Calculated properties

Task: estimate the PET-OMat-S (machine-learned potential) result for Ba2NiF6 in P-3m1 (remark: without LO-TO splitting).
Answer: highest phonon wavenumber at q = 0 (without LO–TO splitting) 432 cm^-1

Q: What does PBEsol give for In6Y in P4/nbm, No. 125 (remark: without LO-TO splitting)?
A: The highest phonon wavenumber at q = 0 (without LO–TO splitting) is 200 cm^-1.

Task: estimate the MACE-MPA-0 (machine-learned potential) result for Co2MoSi3 in R3m, No. 160 (remark: without LO-TO splitting).
Answer: highest phonon wavenumber at q = 0 (without LO–TO splitting) 331 cm^-1

Q: What does rVV10 give for CoPt3Se8 in R-3m, No. 166 (remark: without LO-TO splitting)?
A: The highest phonon wavenumber at q = 0 (without LO–TO splitting) is 237 cm^-1.

Q: What does PBEsol give for Al2Co2NiPt in P4mm, No. 99 (remark: without LO-TO splitting)?
A: The highest phonon wavenumber at q = 0 (without LO–TO splitting) is 377 cm^-1.

Q: What does PET-OMAD-S (machine-learned potential) give for Cu2InMg in P6_3/mmc, No. 194 (remark: without LO-TO splitting)?
A: The highest phonon wavenumber at q = 0 (without LO–TO splitting) is 264 cm^-1.

Q: What does MACE-MPA-0 (machine-learned potential) give for GaNiV in P6_3/mmc, No. 194 (remark: without LO-TO splitting)?
A: The highest phonon wavenumber at q = 0 (without LO–TO splitting) is 229 cm^-1.

Q: What does PET-OMAD-S (machine-learned potential) give for MoRu3Al2 in P4/mmm (remark: without LO-TO splitting)?
A: The highest phonon wavenumber at q = 0 (without LO–TO splitting) is 366 cm^-1.

Task: estimate the PBEsol result for In2NbSe6Ta2 in R32, No. 155 (remark: without LO-TO splitting).
Answer: highest phonon wavenumber at q = 0 (without LO–TO splitting) 281 cm^-1

Task: estimate the PBEsol result for Fe3Co2Pt4Ni in Pmm2 (remark: without LO-TO splitting).
Answer: highest phonon wavenumber at q = 0 (without LO–TO splitting) 258 cm^-1

Task: estimate the PBEsol result for Pd4Rh in R-3m, No. 166 (remark: without LO-TO splitting).
Answer: highest phonon wavenumber at q = 0 (without LO–TO splitting) 237 cm^-1

Q: What does MACE-MPA-0 (machine-learned potential) give for Mg4La2NiAu in Amm2 (remark: without LO-TO splitting)?
A: The highest phonon wavenumber at q = 0 (without LO–TO splitting) is 243 cm^-1.

Task: estimate the MEAM (force field) result for TiV3 in P4/nmm (remark: without LO-TO splitting).
Answer: highest phonon wavenumber at q = 0 (without LO–TO splitting) 365 cm^-1

Task: estimate the PET-MAD-S 1.6 (machine-learned potential) result for Ba2RhPdGa in P4/nmm (remark: without LO-TO splitting).
Answer: highest phonon wavenumber at q = 0 (without LO–TO splitting) 224 cm^-1

Q: What does EAM (force field) give for CoNi6Pt5 in Immm, No. 71 (remark: without LO-TO splitting)?
A: The highest phonon wavenumber at q = 0 (without LO–TO splitting) is 260 cm^-1.

Q: What does PBEsol give for As2CaHgSr in Cmc2_1, No. 36 (remark: without LO-TO splitting)?
A: The highest phonon wavenumber at q = 0 (without LO–TO splitting) is 241 cm^-1.